Calculated properties

crystal & space group & case & lab value & functional & remark & result \\
\hline
Sc$_3$Ru$_2$IrAl$_3$ & P$\bar{6}$2m & - & - & PET-OMat-S (machine-learned potential) & - & G$_H$ 37.00 GPa; Young's modulus (Voigt–Reuss–Hill average) 101.2 GPa; stiffness matrix element C11 170.5 GPa; stiffness matrix element C12 96.63 GPa; stiffness matrix element C13 112.9 GPa; stiffness matrix element C33 156.3 GPa \\
CuGeNO & Pmc21 & (010) surface, 13.5 Å film & - & PBEsol & - & EA 5.11 eV \\
Rb$_2$MgMnF$_6$ & Fm$\bar{3}$m & $\mathrm{Au_{Mg}}$ defect, 1 out of 4 & - & PBEsol & - & M$_{tot}$ per cell 19 Bohr magnetons; largest single-site spin moment (m$_{max}$) 4.381 Bohr magnetons \\
LaIrSn & P-62m & (10-10) surface, 6.4 Å film & - & r2SCAN & - & surface formation energy 1.12 J m-2 \\
(100)-oriented CePtSi surface & I4$_1$md & 6.1 Å slab & - & r2SCAN & - & WF 3.63 eV \\
L12 TaCo$_3$ & - & $\mathrm{As_{Co}}$ defect, 1 out of 24 & - & BLYP & - & density of states N(E) averaged over approximately E$_F$ ± 0.4 eV 0.864 states/eV per atom \\
Al$_2$SiO$_5$ & Pnnm & - & band gap 9.2 eV (andalusite, 300 K, normal-incidence specular reflectance) & DD-RSH-CAM & - & calculated largest eigenvalue gap in the neighborhood of the Fermi level 9.516 eV; calculated HOMO-LUMO gap 9.516 eV \\
Mg$_2$NbIn & P4/mmm & $\mathrm{Zn_{In}}$ defect, 1 out of 8 & - & r2SCAN+SOC & doubtful: it includes the strain energy of another functional's geometry & substitutional energy 0.39 eV \\
HfAlC$_2$ & P4/mmm & $\mathrm{Zn_{Al}}$ defect, 1 out of 8 & - & r2SCAN+SOC & - & substitutional energy 2.10 eV \\
HfPtSe$_3$Te & C2/m & ultrathin sheet, layer count 2 & - & r2SCAN+D3(BJ) & - & energy of cleavage 0.42 J m-2 \\
Ti8CN4 & P-4m2 & Mn substituting for Ti (site 1 of 4), 1 in 16 & - & PBEsol & - & substitutional energy 2.17 eV \\
(110)-oriented PtSi$_2$ surface & Pnnm & 12.3 Å slab & - & TM & - & WF 4.59 eV \\
Tl2CrF6 & P-3m1 & - & - & WC & doubtful: it includes the strain energy of another functional's geometry & heat of formation -2.33 eV atom⁻¹ \\
(001)-oriented WCrB surface & Pnma & 10.6 Å slab & - & rMGGAC & - & WF 4.45 eV \\
(0001)-oriented V$_4$Mo surface & R$\bar{3}$m & 4.3 Å slab & - & r2SCAN & - & mean nearest-neighbor separation 2.261 angstrom; slab thickness d between the centres of the outermost atoms 2.991 angstrom; shortest interatomic distance 2.188 angstrom \\
FeSb$_2$O$_6$ & - & film with its surfaces parallel to the (100) planes, ~9 Å thick & - & r2SCAN & - & magnetization M 0.47 Bohr magnetons per atom \\
NaLiInGaS4 & I-4 & - & - & PBEsol & - & average volume per atom 23.1 Å^3/atom \\
(001)-oriented Au$_5$Cu$_6$Zn surface & Immm & 17.7 Å slab & - & vdW-DF2 & - & WF 5.13 eV \\
ordered Bi$_2$Te$_{0.5}$Se$_{2.5}$ & Cm & - & - & r2SCAN+D3(BJ) & - & mean nearest-neighbour (NN) distance of tellurium for a coordination number of 3 3.017 angstrom; mean nearest-neighbour (NN) distance of selenium for a coordination number of 3 2.948 angstrom \\
Hf$_2$Mn$_3$Ge$_4$ & Fmmm & - & - & PBEsol & - & average volume per atom 14.8 Å^3/atom \\
ordered Sn$_{0.4375}$Ge$_{0.4375}$Si$_{0.125}$ & P3m1 & $\mathrm{v_{Ge}}^{0}$ defect (site 3 of 7), 48-atom supercell, referenced to the pure elements & - & r2SCAN+D3(BJ)-ATM & doubtful & defect formation energy 1.73 eV \\
(010)-oriented ordered Hg$_{0.4}$Zn$_{0.6}$S surface & Imm2 & 9.9 Å slab & - & HSE06 & - & surface formation energy 0.26 J m-2 \\
Cu4Zn3 & I4/mmm & neutral Cu vacancy (next to 8 Cu and 6 Zn), 35-atom cell & - & WC & - & density of states N(E) averaged over approximately E$_F$ ± 0.4 eV 0.276 states/eV per atom \\
PtCo$_3$Rh$_2$Al$_6$ & Amm2 & - & - & PBEsol & - & average volume per atom 12.5 Å^3/atom \\
(001)-oriented GaVO$_4$ surface & C2/m & 6.2 Å slab & - & HSE06 & - & calculated smallest direct gap 3.900 eV \\
In7GaTe8 & C2 & - & - & r2SCAN & - & calculated largest eigenvalue gap in the neighborhood of the Fermi level 0.226 eV; calculated HOMO-LUMO gap 0.226 eV \\
Ca$_2$Pd$_2$Ag & Immm & - & - & LDA & - & calculated VBM–CBM gap 0.00 eV \\
Mg$_2$SeCl$_2$ & P$\bar{3}$m1 & - & - & MACE-MPA-0+D3(BJ) (machine-learned potential) & - & average volume per atom 21.2 Å^3/atom \\
TiOsRuSi & F$\bar{4}$3m & - & - & MS-PBEl & - & alloy formation enthalpy from the Fm$\bar{3}$m parent compounds TiRu$_2$Si and TiOs$_2$Si -6.413 meV atom⁻¹ \\
W2Mo4C5Si & P3m1 & Sn substituting for Si, 1 in 4 & - & HSEsol & - & density of states N(E) averaged over approximately E$_F$ ± 0.4 eV 0.288 states/eV per atom \\
(10$\bar{1}$0)-oriented La$_3$AuGa$_3$Ge$_2$ surface & P$\bar{6}$2m & 12.6 Å slab & - & r2SCAN+D3(BJ)-ATM+SOC & - & WF 2.56 eV \\
Ta2Si & Pnma & (100) surface, 10.1 Å film & - & HSE12s & - & density of states N(E) averaged over approximately E$_F$ ± 0.2 eV 0.444 states/eV per atom \\